[an estimate of the branch point (r²SCAN+rVV10)] Zn2TeSe in R3m: E_CNL − E_V = 0.66 eV
[an estimate of the branch point (r²SCAN+rVV10)] BaCdPF in P4/nmm, #129: E_CNL − E_V = 0.07 eV